Computed values

compound  symmetry  system  theory  remark  result
zinc-blende ZnSe  F-43m  vacancy of Zn next to interstitial H  HSE  -  net spin magnetic moment m_s at defect charge -1 0 μB
4H-SiC  P63mc  C on Si's site next to P on Si's site  HSE  -  net spin magnetic moment m_s at defect charge +1 0 μB; net spin magnetic moment m_s at defect charge -1 0 μB
HfO2  Pca21  Mg on Hf's site next to a vacancy of O  HSE  the host may rearrange around Mg_Hf–v_O(+2)  net spin magnetic moment m_s at defect charge +2 0 μB
bixbyite In2O3  -  titanium-vacancy pair (Ti_In–V_In)  HSE  -  net spin magnetic moment m_s at defect charge -2 0 μB
cubic Y2O3  Ia-3  Ca on Y's site next to a vacancy of Y  HSE  Ca_Y–v_Y(-4) may not be converged  net spin magnetic moment m_s at defect charge -4 0 μB
InGaZnO4  P2/m  lithium-magnesium pair (Li_Zn–Mg_Zn), an ordered alloy  HSE  -  net spin magnetic moment m_s at defect charge +1 2 μB; net spin magnetic moment m_s at defect charge 0 1 μB; net spin magnetic moment m_s at defect charge -1 0 μB
alpha-Al2O3  R-3c  nitrogen-yttrium pair (N_O–Y_Al)  HSE  N_O–Y_Al(+4) may not be converged; the host may rearrange around N_O–Y_Al(+4)  net spin magnetic moment m_s at defect charge +4 1 μB
alpha-quartz SiO2  P3221  carbon-magnesium pair (C_Si–Mg_Si)  HSE  the host may rearrange around C_Si–Mg_Si(+1); C_Si–Mg_Si can rearrange into a lower defect  net spin magnetic moment m_s at defect charge +1 1 μB
wurtzite GaN  P63mc  arsenic-nitrogen pair (As_N–N_i)  HSE  -  net spin magnetic moment m_s at defect charge +1 0 μB; net spin magnetic moment m_s at defect charge 0 1 μB
HfZrO4  Pc  Sc on Hf's site, an ordered alloy  HSE  the host may rearrange around Sc_Hf(+1)  net spin magnetic moment m_s at defect charge +1 2 μB
romarchite (SnO)  -  indium substituting for tin  HSE  -  net spin magnetic moment m_s at defect charge -1 0 μB
zircon-type ZrSiO4  -  lanthanum-hydrogen pair (La_Zr–H_i)  HSE  -  net spin magnetic moment m_s at defect charge +2 2 μB; net spin magnetic moment m_s at defect charge 0 0 μB; net spin magnetic moment m_s at defect charge -2 0 μB